Computed values

1. skutterudite As12Fe4La: r2SCAN shear modulus G 97 GPa, Young's modulus E 229 GPa
2. monoclinic Bi2O10Se3 (C2/c): r²SCAN+rVV10 shear modulus G 24 GPa, Young's modulus E 62 GPa
3. Fe(C4H8O2)Cl2·2H2O (P21/c): r²SCAN+rVV10 shear modulus G 10 GPa, Young's modulus E 26 GPa
4. orthorhombic CaO6Sc4 (Cmcm): r2SCAN shear modulus G 82.9 GPa, Young's modulus E 213 GPa
5. Fe3Ir2 (C2/m): r2SCAN shear modulus G 105 GPa, Young's modulus E 273 GPa
6. Föppl-structure Li2O2: r2SCAN shear modulus G 58 GPa, Young's modulus E 140 GPa
7. tetragonal SbSc4Te3 (I4/mmm): r2SCAN shear modulus G 36 GPa, Young's modulus E 91 GPa
8. NiAs-type MnSe: r2SCAN shear modulus G 33 GPa, Young's modulus E 86 GPa